First-principles data

crystal & space group & case & method & remark & substitution energy E_sub [eV] \\
\hline
ordered Cd0.5Hg0.5S0.5Te0.5 & R3m, rhombohedral & Te-site Se, 1 in 7 & PBE & doubtful: it includes the strain energy of another functional's geometry & -0.39 \\